Simulation summary

K3Ag2Br7 (I4/mmm) by r²SCAN+rVV10 => Bader partial charge averaged over K sites 0.88 e, Bader partial charge averaged over Ag sites 0.64 e, Bader partial charge averaged over Br sites -0.56 e